- (Mg, Si)-codoped w-GaN with Mg on 16.7% and Si on 16.7% of cation sites, (0001)-oriented film at -2% biaxial strain, single Ga32Mg8Si8N48 special quasirandom structure, lowest unconstrained polarization-switching path found for 48 formula units: HSE06 on r2SCAN+rVV10 geometries (remark: not checked against measurements) polarization switching barrier 105.3 meV per formula unit